DFT results

SrPt2Si in P6222, (11-20) surface, 4.1 Å film / r²SCAN / work function 3.05 eV